Calculated properties

PdNi6Y12 [#204] by r²SCAN → plasma frequency 1.40 eV, rms Fermi velocity 1.34 ×10⁵ m/s, resistivity times mean free path 38.0 ×10⁻¹⁶ Ω m², spin polarisation of current -15 %
NiAu14In [Amm2] by r²SCAN → plasma frequency 5.64 eV, rms Fermi velocity 8.13 ×10⁵ m/s, resistivity times mean free path 13.9 ×10⁻¹⁶ Ω m², lowest plasma frequency 5.14 eV, highest plasma frequency 6.15 eV, resistivity times mean free path along best axis 12.5 ×10⁻¹⁶ Ω m²
KTh2Se6 [Immm] by r2SCAN+rVV10 → plasma frequency 4.00 eV, rms Fermi velocity 14.6 ×10⁵ m/s, resistivity times mean free path 44.5 ×10⁻¹⁶ Ω m², lowest plasma frequency 0.16 eV, highest plasma frequency 6.93 eV, resistivity times mean free path along best axis 14.8 ×10⁻¹⁶ Ω m²
HfMnAu6 [C2/m] by r²SCAN → plasma frequency 4.58 eV, rms Fermi velocity 6.54 ×10⁵ m/s, resistivity times mean free path 16.3 ×10⁻¹⁶ Ω m², lowest plasma frequency 3.97 eV, highest plasma frequency 5.07 eV, resistivity times mean free path along best axis 13.3 ×10⁻¹⁶ Ω m²
LiRhZnSn [F-43m] by r²SCAN → plasma frequency 7.31 eV, rms Fermi velocity 9.43 ×10⁵ m/s, resistivity times mean free path 8.82 ×10⁻¹⁶ Ω m²
Cu8Mg3Ca [#160] by r²SCAN → plasma frequency 5.28 eV, rms Fermi velocity 6.19 ×10⁵ m/s, resistivity times mean free path 12.2 ×10⁻¹⁶ Ω m², lowest plasma frequency 4.87 eV, highest plasma frequency 6.02 eV, resistivity times mean free path along best axis 10.1 ×10⁻¹⁶ Ω m²
RhSn2 [I4/mcm] by r²SCAN → plasma frequency 5.01 eV, rms Fermi velocity 7.17 ×10⁵ m/s, resistivity times mean free path 15.4 ×10⁻¹⁶ Ω m², lowest plasma frequency 4.26 eV, highest plasma frequency 5.35 eV, resistivity times mean free path along best axis 14.0 ×10⁻¹⁶ Ω m²
Ru2VNb3 [#65] by r²SCAN → plasma frequency 4.40 eV, rms Fermi velocity 5.26 ×10⁵ m/s, resistivity times mean free path 14.3 ×10⁻¹⁶ Ω m², lowest plasma frequency 3.89 eV, highest plasma frequency 4.74 eV, resistivity times mean free path along best axis 12.0 ×10⁻¹⁶ Ω m²
In5CuLa6 [#65] by r²SCAN → plasma frequency 2.37 eV, rms Fermi velocity 2.83 ×10⁵ m/s, resistivity times mean free path 31.3 ×10⁻¹⁶ Ω m², lowest plasma frequency 2.29 eV, highest plasma frequency 2.50 eV, resistivity times mean free path along best axis 28.6 ×10⁻¹⁶ Ω m²
Sn2GaAu3 [#139] by r²SCAN → plasma frequency 9.05 eV, rms Fermi velocity 13.2 ×10⁵ m/s, resistivity times mean free path 8.32 ×10⁻¹⁶ Ω m², lowest plasma frequency 8.85 eV, highest plasma frequency 9.44 eV, resistivity times mean free path along best axis 7.80 ×10⁻¹⁶ Ω m²
Zn10Pd2Sc [#69] by r²SCAN → plasma frequency 5.37 eV, rms Fermi velocity 6.49 ×10⁵ m/s, resistivity times mean free path 12.0 ×10⁻¹⁶ Ω m², lowest plasma frequency 5.26 eV, highest plasma frequency 5.43 eV, resistivity times mean free path along best axis 11.0 ×10⁻¹⁶ Ω m²
Sr4Au7Sn9 [P-4m2] by r²SCAN → plasma frequency 3.82 eV, rms Fermi velocity 6.25 ×10⁵ m/s, resistivity times mean free path 22.9 ×10⁻¹⁶ Ω m², lowest plasma frequency 1.95 eV, highest plasma frequency 4.47 eV, resistivity times mean free path along best axis 16.9 ×10⁻¹⁶ Ω m²
Mg2CuAu [Fm-3m] by r²SCAN → plasma frequency 8.40 eV, rms Fermi velocity 12.9 ×10⁵ m/s, resistivity times mean free path 9.12 ×10⁻¹⁶ Ω m²
Rh7Sc4Sb6 [#229] by r²SCAN → plasma frequency 2.47 eV, rms Fermi velocity 2.93 ×10⁵ m/s, resistivity times mean free path 24.5 ×10⁻¹⁶ Ω m²
ZnAu2Cu4 [#139] by r²SCAN → plasma frequency 5.89 eV, rms Fermi velocity 8.33 ×10⁵ m/s, resistivity times mean free path 12.7 ×10⁻¹⁶ Ω m², lowest plasma frequency 5.41 eV, highest plasma frequency 6.12 eV, resistivity times mean free path along best axis 12.1 ×10⁻¹⁶ Ω m²
Fe5SiC [#36] by r²SCAN → plasma frequency 2.23 eV, rms Fermi velocity 2.06 ×10⁵ m/s, resistivity times mean free path 23.9 ×10⁻¹⁶ Ω m², lowest plasma frequency 1.89 eV, highest plasma frequency 2.65 eV, resistivity times mean free path along best axis 16.6 ×10⁻¹⁶ Ω m²
Zn6Cu5Rh [#65] by r²SCAN → plasma frequency 6.24 eV, rms Fermi velocity 7.86 ×10⁵ m/s, resistivity times mean free path 10.5 ×10⁻¹⁶ Ω m², lowest plasma frequency 5.68 eV, highest plasma frequency 6.65 eV, resistivity times mean free path along best axis 9.14 ×10⁻¹⁶ Ω m²
YAg2Al2 [I4/mmm] by r²SCAN → plasma frequency 5.89 eV, rms Fermi velocity 7.41 ×10⁵ m/s, resistivity times mean free path 11.4 ×10⁻¹⁶ Ω m², lowest plasma frequency 5.53 eV, highest plasma frequency 6.55 eV, resistivity times mean free path along best axis 9.06 ×10⁻¹⁶ Ω m²
Zr4GeAs [#124] by r²SCAN → plasma frequency 3.38 eV, rms Fermi velocity 5.22 ×10⁵ m/s, resistivity times mean free path 24.7 ×10⁻¹⁶ Ω m², lowest plasma frequency 1.85 eV, highest plasma frequency 5.23 eV, resistivity times mean free path along best axis 11.3 ×10⁻¹⁶ Ω m²
copper(I) phosphate [#121] by r²SCAN → plasma frequency 0.81 eV, rms Fermi velocity 1.68 ×10⁵ m/s, resistivity times mean free path 186 ×10⁻¹⁶ Ω m², lowest plasma frequency 0.75 eV, highest plasma frequency 0.84 eV, resistivity times mean free path along best axis 166 ×10⁻¹⁶ Ω m²
MgMnSn4 [I4/mcm] by r²SCAN → plasma frequency 4.08 eV, rms Fermi velocity 5.69 ×10⁵ m/s, resistivity times mean free path 17.7 ×10⁻¹⁶ Ω m², lowest plasma frequency 3.94 eV, highest plasma frequency 4.34 eV, resistivity times mean free path along best axis 16.6 ×10⁻¹⁶ Ω m²
Co5Cr [#38] by r²SCAN → plasma frequency 4.68 eV, rms Fermi velocity 3.26 ×10⁵ m/s, resistivity times mean free path 7.77 ×10⁻¹⁶ Ω m², lowest plasma frequency 3.42 eV, highest plasma frequency 5.31 eV, resistivity times mean free path along best axis 6.17 ×10⁻¹⁶ Ω m²
AgAu2Sn6 [C2/m] by r²SCAN → plasma frequency 4.17 eV, rms Fermi velocity 7.57 ×10⁵ m/s, resistivity times mean free path 22.3 ×10⁻¹⁶ Ω m², lowest plasma frequency 3.55 eV, highest plasma frequency 4.72 eV, resistivity times mean free path along best axis 18.4 ×10⁻¹⁶ Ω m²
Cu2CoSc3 [#65] by r²SCAN → plasma frequency 3.95 eV, rms Fermi velocity 3.97 ×10⁵ m/s, resistivity times mean free path 13.5 ×10⁻¹⁶ Ω m², lowest plasma frequency 2.94 eV, highest plasma frequency 4.79 eV, resistivity times mean free path along best axis 10.1 ×10⁻¹⁶ Ω m²